Crystal	Space group	Case	Method	Remark	Result
V_O with added H near the a-Al2O3/a-SiO2 interface	-	1.2 angstroms inside the Al2O3 (amorphous) from interface 1	HISS	one site in one model; a metastable level in HSE06; the same calculation in HSE06 missed its lab check	thermodynamic transition level ε(0/-1) relative to the valence band maximum of amorphous Al2O3 4.29 eV
β-Si3N4	P63/m	interstitial Pt, charge -1, spin 1/2, about C3h symmetry, nucleus: N with 3 Si at 1.72 to 1.76 Å, 2.93 Å from the atom with the most spin, mean of 6 alike	HSE06	this charge is never the stable one	¹⁴N isotropic hyperfine coupling constant 6.24 MHz; axial part b of the ¹⁴N hyperfine interaction (A∥ = a_iso + 2b) 1.52 MHz; ¹⁴N quadrupole coupling constant e²qQ/h -2.30 MHz; η_Q 0.03; Voronoi spin population of the atom 0.034 electrons; site-projected net spin of s character (PAW sphere) 0.002 electrons
Cu2O(100) with 5.6 bridging OH per nm² (a model of copper's native oxide)	-	reaction O-[C4H12NSi]* + MoCl5 → O-MoCl4* + [C4H12NSi]Cl at a full inhibitor layer of bis(dimethylamino)dimethylsilane (bound by SiMe2(NMe2)2 + H* → SiC4H12N* + C2H7N; 1.4 per nm²), 1.43 nm² cell, gas at 10 Pa	transition-state theory on optB88-vdW//r2SCAN+rVV10	not checked against measurements; with estimated vibrations	log10 of the first-order rate constant for reaction of the adsorbed species, in s⁻¹, at 400 °C -1.8
HfO2(-111) (monoclinic, hydroxylated, 2.3 terminal OH nm⁻² + 2.3 bridging OH nm⁻²)	-	surface O atom (bonded to Hf, and to Hf of the adsorbate; accepting an H bond from O; 0.1 Å above the adsorbate-free surface's top heavy atom) beside the adsorbed product of the step O-H* + Hf(MeCp)2Me(OMe) → O-Hf(MeCp)2Me* + MeOH, adsorbed at an areal density of 0.76/nm²	PBEsol ΔSCF on r2SCAN+rVV10 geometries	its lab check passed, but had no case like this; the product may have lower forms	oxygen 1s ionisation energy referred to the adsorbate-free surface's vacuum level after calibration against a single measured line 534.72 eV; E_B(O 1s) − E_B(substrate O 1s) -0.63 eV
isolated neutral Li–Tl atom pair	-	lowest state found, head-on (180° c.m. scattering), c.m. energies	scalar-relativistic LDA	not checked against measurements; lacks spin-orbit coupling, which matters here	closest-approach distance at 1 eV 1.844 Å; closest-approach distance at 3 eV 1.628 Å; closest-approach distance at 10 eV 1.337 Å; closest-approach distance at 30 eV 1.063 Å; closest-approach distance at 100 eV 0.785 Å
In-Zn-O in the amorphous phase (In:Zn at. ratio 2:1)	-	O atom (bonded to 3 In and 1 Zn; 2.75 Å from the defect) at an O vacancy holding one H (charge -1; as H on metal; the missing O was bonded to 3 In and 1 Zn; nearest metals Zn at 1.8 Å, In at 1.8 Å, In at 2.2 Å, Zn at 2.9 Å and In at 3.2 Å)	LAK on r2SCAN geometries	such values missed their lab check; a learned potential made the glass; it may ionize in a larger cell; metals trap two of the electrons, and in HSE06 such forms are almost never as stable as charge +1	C_Q(¹⁷O) -1.75 MHz
amorphous Al2O3 on the (001) surface of SnO	-	O atom (bonded to 3 Al at 1.79 to 1.99 Å; 1.6 Å into the amorphous Al2O3 from the interface) in a stack	r2SCAN ΔSCF on HSE06+D3(BJ) geometries	atoms' shifts narrowly missed their lab check; one small model of the interface; includes this model's interface dipole	O 1s binding energy shift relative to the average inside the SnO layer 0.98 eV
gas-phase DEA reaction SiH(NCO) + e⁻ → Si(NCO) + H⁻	-	-	B2GP-PLYP-D3(BJ)//ωB97X-D3(BJ)	not checked against measurements	reaction threshold energy from thermochemistry at 0 K 2.51 eV
O vacancy in the vicinity of the a-InGaZnO4/a-SiO2 interface (model no. 2)	-	1.8 Å into the amorphous SiO2 from interface 1, total charge 0, reaction: Si-Si + HCl → Si-Cl + H-Si	HSE06	one path at one site in one model; may include a change elsewhere in the stack; not checked against measurements	E_IS − E(site⁰) − E(HCl, gas) 1.12 eV; relative energy of the transition state (zero: separated neutral site and HCl gas molecule) 1.54 eV; energy of the final state with respect to the neutral site plus free HCl -2.09 eV
P42/nmc tetragonal Hf0.5Zr0.5O2, Al on 6.25% of cation sites, compensating O vacancies on 1.56% of O sites	-	epitaxially strained to the (111) plane of the polar phase at -2% biaxial strain, in its own lowest-energy orientation, single Hf15Zr15Al2O63 SQS	r²SCAN	not checked against measurements; the tetragonal cell is distorted, and is tetragonal only on average	mean electronic dielectric constant 4.70
Cu (111), bare	-	(tert-butyl)(dimethylamino)dimethylsilane adsorbed, surface cell area 0.88 nm²	r2SCAN+rVV10	-	adsorption-induced change in cell dipole moment, positive with the positive end outward 0.47 e Å; work function change ΔΦ on adsorption -0.95 eV; ZPVE contribution to the adsorption energy -0.05 eV; harmonic-limit adsorption entropy at 250 °C, 1 bar -179 J/(mol K)
formation of the [Cu(C3H2O4)(H2O)2]⁻ anion by H⁺ release from aqueous [Cu(C3H3O4)(H2O)2]	-	ligand, in any protonation state: malonate	ωB97M-V/SMD//B3LYP-D4 with 12 explicit outer waters plus a DLPNO-CCSD(T) correction found without them	the same calculation in ωB97M-V/SMD missed its lab check; the method's mean absolute error on like measurements is 1.9 log units	−log K_a at 25 °C 2.4
reaction 2 MoOF4(g) + 3/2 SiH4(g) → Mo(s) + MoO2F2(g) + 3/2 SiF4(g) + 3 H2(g)	-	-	RPBE//rev-vdW-DF2	this method missed its lab check, putting depositions too far uphill	electronic reaction energy ΔE_r -5.14 eV; ΔG_rxn (200 °C, each gas at 1 bar) -6.17 eV; ΔG_rxn (300 °C, each gas at 1 bar) -6.37 eV; ΔG_rxn (400 °C, each gas at 1 bar) -6.57 eV
reaction Pt(CH3)2(cod)(g) + SiH3N(CH3)2(g) → PtSi(s) + CH3NCH2(g) + 5 C2H2(g) + 6 H2(g)	-	cod: 1,5-cyclooctadiene	RPBE//rev-vdW-DF2	this method missed its lab check, putting depositions too far uphill	electronic reaction energy ΔE_r 11.33 eV; ΔG_rxn (200 °C, each gas at 1 bar) 2.93 eV; ΔG_rxn (300 °C, each gas at 1 bar) 1.49 eV; ΔG_rxn (400 °C, each gas at 1 bar) 0.03 eV
α-cristobalite SiO2(101) featuring 4.9 non-geminal silanols per nm², after Cl-for-OH exchange of 4.9 per nm²	-	reaction OH(surface) + HCl(g) → Cl(surface) + H2O(g), 1.63 nm² supercell	HSE06//r2SCAN+rVV10	not checked against measurements	mean reaction energy between zero coverage and this coverage 0.19 eV; mean ΔE_rxn from 3.7 nm⁻² up to this coverage 0.21 eV
gaseous MoH2(SiH3)Cp	-	-	ωB97X-D3(BJ)	-	electric dipole moment 2.17 D